First-principles data

At the DFT-r2SCAN level, CdSnO$_{3}$ (cadmium metastannate) [#167] (+1% isotropic strain within the (0001) plane) shows a volume of 12.5 Å³ per atom.

According to PET-MAD-S 1.6 (machine-learned potential), Sr$_{2}$CdGeN [#11] (-3% isotropic strain within the (001) plane) has a volume of 24.2 Å³ per atom.